{"formula": "hexagonal Al5C3N(0001)/hexagonal WSe2(0001) junction", "xc": "r2SCAN+rVV10 with HSE06 band edges", "valence band offset ΔE_v (positive if lower in WSe2) [eV]": 0.447, "conduction band offset ΔE_c (positive if lower in WSe2) [eV]": 1.33}
{"formula": "cubic NaBr(100)/tetragonal ZnSnSb2(100) junction", "xc": "r2SCAN+rVV10 with HSE06 band edges", "valence band offset ΔE_v (positive if lower in ZnSnSb2) [eV]": -2.37, "conduction band offset ΔE_c (positive if lower in ZnSnSb2) [eV]": 2.61}
{"formula": "P-3m1 CaI2(0001) on Fm-3m Li2O(111)", "xc": "r2SCAN+rVV10 with HSE06 band edges", "valence band offset ΔE_v (positive if lower in Li2O) [eV]": -1.70, "conduction band offset ΔE_c (positive if lower in Li2O) [eV]": -4.09}
{"formula": "tetragonal PtS(100)/orthorhombic SrZnO2(101) junction", "xc": "r2SCAN+rVV10 with HSE06 band edges", "valence band offset ΔE_v (positive if lower in SrZnO2) [eV]": 1.78, "conduction band offset ΔE_c (positive if lower in SrZnO2) [eV]": -0.511}